DFT results

With DFT-r2SCAN, we obtain for As5Ga3In3P [Pmm2] (uniaxial [001] strain of +1.5%) a longest Ga–X distance (X = first-shell neighbor) of 2.496 Å and an average transverse strain of -0.491 %.